Calculated properties

## SnGe2O5 [No. 147]
r²SCAN+rVV10 results
net magnetic moment μ: 0.00 μ_B/atom

## InCuCa2 [No. 63]
r2SCAN meta-GGA results
net magnetic moment μ: 0.00 μ_B/atom